Computed values

Si(001)-(2×1):H surface, apart from the reacting sites, reaction C2H2(g) → C2H2* (addition to dangling bonds; one C atom bonds to each site) at the two atoms of one dimer (bare Ge and bare Ge), 2.36 nm² supercell | r2SCAN+rVV10 (remark: not checked against measurements) | energy of adsorption before reaction, with negative values for bound states -0.51 eV | overall reaction energy, from the separated reactants to the product -2.19 eV
α-cristobalite SiO2(101) with 4.9 single silanols per nm², reaction O-AlMe(OiPr)* + O → O-Al(OiPr)(CH2)* + OH (hydrogen abstraction by a radical; following O-H* + AlMe2(OiPr) → O-AlMe(OiPr)* + CH4; the grafted Al is bonded to one O and one OH of the surface), 1.63 nm² cell | rev-vdW-DF2//r2SCAN+rVV10 (remark: not checked against measurements) | energy of adsorption before reaction, with negative values for bound states -0.20 eV | E_rxn (separated products vs. separated reactants) -0.20 eV | pre-desorption reaction energy, from separated reactants to adsorbed products -0.46 eV | ΔE_des of the gaseous product 0.26 eV
otherwise H-covered Si(001)-2×1, reaction PH3(g) → PH2* + H* (dissociative adsorption) at neighbouring atoms of two dimers in one row (bare Si and bare Si), 2.36 nm² cell | ωB97M-V//r2SCAN+rVV10 (remark: not checked against measurements) | energy of adsorption before reaction, with negative values for bound states -1.18 eV | overall reaction energy, from the separated reactants to the product -2.92 eV
bare InP(110), reaction Ga(CH3)3(g) → Ga(CH3)2* + CH3* (dissociative adsorption; Ga(CH3)2 goes to the P atom and CH3 to the In atom) at two bonded surface atoms (bare In and bare P), cell area 1.47 nm² | RPBE//r2SCAN+rVV10 (remark: not checked against measurements) | energy change on reactant adsorption (adsorbed minus separated) 0.00 eV | ΔE from reactants at infinite separation to product -0.26 eV
(0001)-oriented α-Al2O3 with a hydroxylated surface containing 15.3 bridged OH groups/nm², etch step *Al + *OH + HF(g) → *Al-F + H2O(g) (HF turning OH into H2O), 1.37 nm² supercell | HSE06-D3(BJ)//r2SCAN+rVV10 (remark: not checked against measurements) | energy of adsorption before the reaction step (negative if bound) -0.89 eV | reaction energy at infinite separation of both reactants and products -0.61 eV | energy of reaction at the most favorable site found, from isolated reactants to desorbed products -0.66 eV | energy of the adsorbed product state with respect to the separated reactants -1.16 eV | energy change on desorption of the gaseous product 0.55 eV
α-AlF3(11-20), ligand transfer F* + Al(CH3)3 → CH3* + AlF(CH3)2, which hands CH3 to a top Al atom (originally bonded to 5 F), 1.39 nm² cell | ωB97M-V//r2SCAN+rVV10 (remark: not checked against measurements) | energy of adsorption before the reaction step (negative if bound) -1.98 eV | reaction energy at infinite separation of both reactants and products -0.34 eV | energy of the adsorbed product state with respect to the separated reactants -2.15 eV | energy change on desorption of the gaseous product 1.81 eV
hydroxylated bixbyite In2O3(111), with 3.4 bridging OH per nm², reaction OH* + aniline → NHPh* + H2O (surface group's replacement), 1.78 nm² cell | r2SCAN+rVV10 (remark: not checked against measurements) | energy of adsorption before reaction, with negative values for bound states -1.66 eV | energy of reaction from isolated reactants to isolated products, at the best site identified -0.31 eV
(0001) surface of β-Si3N4 terminated by NH2 (6.0 nm⁻²) and NH (6.0 nm⁻²), etch step (*N)2(*NH)Ge(NH2) + HF(g) → (*N)2(*NH)GeF + NH3(g) (HF replacing NH2; Ge in place of the reacting Si atom), cell area 1.50 nm² | r2SCAN+rVV10 (remark: not checked against measurements) | energy change on adsorption of the intact reactant (negative if bound) -0.81 eV | energy of reaction for infinitely separated reactants and products -0.65 eV | energy change on forming the adsorbed products from the separated reactants -0.99 eV | E_des of the gaseous product 0.33 eV
bare GaAs(001)-c(4×4)α, reaction Al(CH3)3(g) → Al(CH3)2* + CH3* (dissociative adsorption; Al(CH3)2 goes to the As atom and CH3 to the Ga atom) at the two atoms of one dimer (bare Ga and bare As), dimer located midway along its block, lateral cell area 1.28 nm² | RPBE//r2SCAN+rVV10 (remark: not checked against measurements) | energy of adsorption before reaction, with negative values for bound states 0.05 eV | overall reaction energy, from the separated reactants to the product -0.25 eV
(0001) LaF3, ligand transfer F* + SiCl4 → Cl* + SiFCl3, which hands Cl to a top La atom (originally bonded to 9 F; already with 2 Cl in place of as many F), 1.33 nm² supercell | RPBE//r2SCAN+rVV10 (remark: not checked against measurements) | energy of adsorption before the reaction step (negative if bound) 0.40 eV
F-terminated m-HfO2(-111) (18.3 F nm⁻²), ligand transfer F* + AlCl(CH3)2 → CH3* + AlFCl(CH3), which hands CH3 to a top Hf atom (originally bonded to 5 F and 3 O; already with 1 CH3 in place of as many F), 1.31 nm² supercell | rev-vdW-DF2//r2SCAN+rVV10 (remark: not checked against measurements; the starting surface has a lower form; the surface is metastable, as it has a lower form) | energy of adsorption before the reaction step (negative if bound) -1.22 eV | ΔE (separated reactants → separated products, most stable surface structure found) 0.75 eV
Ge(110) with a monolayer of H (one on each outermost Ge atom), etch step (*Ge)(*GeH)2GeH + HF(g) → (*Ge)(*GeH)GeHF + *GeH2 (HF breaking the Ge-Ge chain bond), cell area 1.36 nm² | RPBE//r2SCAN+rVV10 (remark: not checked against measurements) | energy change on adsorption of the intact reactant (negative if bound) -0.01 eV | energy of the product state with respect to the non-interacting reactants 1.01 eV
adsorbate-free Rh(111), reaction Ni(CO)4 → Ni(CO)3* + CO* (dissociative adsorption), 0.99 nm² supercell | r2SCAN+rVV10 (remark: not checked against measurements; r2SCAN+rVV10's magnetism here may be an artefact) | energy of adsorption before reaction, with negative values for bound states -3.95 eV | overall reaction energy, from the separated reactants to the product -4.27 eV
(001) CuCl2, ligand transfer Cl* + Al(CH3)3 → CH3* + AlCl(CH3)2, which hands CH3 to a top Cu atom (originally bonded to 4 Cl), 1.67 nm² supercell | RPBE//r2SCAN+rVV10 (remark: not checked against measurements; a lower magnetic state may exist; its electronic state is in doubt) | energy of adsorption before the reaction step (negative if bound) 0.23 eV | reaction energy at infinite separation of both reactants and products -0.56 eV | energy of the adsorbed product state with respect to the separated reactants -0.11 eV | energy change on desorption of the gaseous product -0.45 eV
otherwise hydrogen-covered 4H-SiC(0001), reaction NH3(g) → NH2* + H* (dissociative adsorption) at two neighbouring top atoms (bare Si and bare Si), 0.98 nm² supercell | r2SCAN+rVV10 (remark: not checked against measurements; its electronic state is in doubt) | energy of adsorption before reaction, with negative values for bound states -1.76 eV | overall reaction energy, from the separated reactants to the product -3.69 eV
strained Si0.25Ge0.75(001)-(2×1):H, lattice-matched in plane to Si (−3.0%), with the reaction site excluded from the H coverage, reaction Si2H6(g) → SiH3* + SiH3* (dissociative adsorption) at the two atoms of one dimer (bare Si and bare Si), 2.36 nm² supercell | HSE06-D3(BJ)//r2SCAN+rVV10 (remark: not checked against measurements; one random arrangement of the alloy) | energy of adsorption before reaction, with negative values for bound states -0.68 eV | overall reaction energy, from the separated reactants to the product -2.83 eV
TiN(100) clean surface, reaction Ru(dmbd)(CO)3 → Ru(dmbd)(CO)2* + CO* (dissociative adsorption; dmbd = 2,3-dimethylbutadiene), 1.16 nm² supercell | RPBE//r2SCAN+rVV10 (remark: not checked against measurements) | energy of adsorption before reaction, with negative values for bound states 0.66 eV
clean Si0.75Ge0.25(001)-(2×1) at the in-plane lattice constant of Si (−1.0% strain), reaction SiH4(g) → SiH3* + H* (dissociative adsorption) at the two atoms of one dimer (bare Ge and bare Ge), 2.36 nm² supercell | RPBE//r2SCAN+rVV10 (remark: not checked against measurements; one random arrangement of the alloy) | energy of adsorption before reaction, with negative values for bound states 0.19 eV | overall reaction energy, from the separated reactants to the product -0.89 eV
GaN(0001) surface with spectator H adatoms away from the reaction site, reaction GaCl(g) + NH2* → NH(GaHCl)* (insertion in a surface bond) at a surface Ga atom, fractional H surface coverage 0.75, Ga-H at a neighbouring site, slab supercell with 1.05 nm² surface area per side | rev-vdW-DF2//r2SCAN+rVV10 (remark: not checked against measurements; the surface rearranged as it relaxed) | energy of adsorption before reaction, with negative values for bound states -1.68 eV | overall reaction energy, from the separated reactants to the product -0.45 eV
bare Ir(111), reaction N2H4 → NHNH2* + H* (dissociative adsorption), 1.02 nm² cell | RPBE//r2SCAN+rVV10 (remark: not checked against measurements) | energy of adsorption before reaction, with negative values for bound states -0.62 eV | overall reaction energy, from the separated reactants to the product -0.47 eV | E(product, best site found) − E(separated reactants) -0.75 eV
clean (110) surface of molybdenum, etch step CF4(g) → CF3 (on 3 Mo) + F (on 3 Mo) (CF4 breaking its C-F bond), 1.12 nm² supercell | r2SCAN+rVV10 (remark: not checked against measurements) | energy of adsorption before the reaction step (negative if bound) -0.21 eV | reaction energy ΔE_r from the isolated reactants to the product -2.18 eV
fluorine-passivated β-Ga2O3(010) with 11.6 fluorine atoms per nm², ligand transfer F* + NbCl5 → Cl* + NbFCl4, which hands Cl to a top Ga atom (originally bonded to 3 F and 2 O), 1.37 nm² supercell | RPBE//r2SCAN+rVV10 (remark: not checked against measurements; the surface is metastable, as it has a lower form) | energy of adsorption before the reaction step (negative if bound) -0.22 eV | energy of the adsorbed product state with respect to the separated reactants 0.37 eV
clean Al0.25Ga0.75N (10-10), reaction Ga(CH3)3(g) → Ga(CH3)2* + CH3* (dissociative adsorption; Ga(CH3)2 goes to the N atom and CH3 to the Ga atom) at two bonded surface atoms (bare Ga and bare N), 1.29 nm² supercell | HSE06-D3(BJ)//r2SCAN+rVV10 (remark: not checked against measurements; one random arrangement of the alloy) | energy of adsorption before reaction, with negative values for bound states -1.93 eV | overall reaction energy, from the separated reactants to the product -2.75 eV
hydroxylated m-ZrO2(-111) with 4.5 bridging OH groups per nm², reaction O-H* + SiCl4 → O-SiCl3* + HCl (first ligand exchange), 1.33 nm² supercell | ωB97M-V//r2SCAN+rVV10 (remark: not checked against measurements) | energy of adsorption before reaction, with negative values for bound states -2.02 eV | E_rxn (separated products vs. separated reactants) -1.24 eV | energy of reaction from isolated reactants to isolated products, at the best site identified -1.31 eV